First-principles data

r2SCAN+rVV10 predicts that pyridine adsorbed on wurtzite CoO(0001) with 5.7 bridging OH per nm² (a model of cobalt's native oxide) (1.40 nm² cell) (remark: includes a rearrangement of the surface) has a nearest-neighbor distance from the molecule's N to surface Co of 2.03 angstrom, a nearest-neighbor distance from the molecule's N to surface H of 2.39 angstrom and a net Bader charge of the adsorbed molecule of 0.00 e.